Q: What does HSE06 give for KTiO(OH)3 (R-3)?
A: The cell volume per atom is 13.7 Å^3/atom.